Ga vacancy near the Al₂O₃/As-terminated In₀.₅Ga₀.₅As(001) interface, 2.4 Å into the In0.5Ga0.5As from interface 1, the upper As-terminated (001) face of In0.5Ga0.5As against Al2O3, at a site bonded to 4 As / TASK (remark: one site in one model; shallow levels aren't counted; the defect moves or rebonds away from this site; includes a wider rearrangement of the stack) / most stable defect charge state with the Fermi energy at the valence-band maximum of In₀.₅Ga₀.₅As: 1 e / stable charge state at the CBM of In₀.₅Ga₀.₅As: -3 e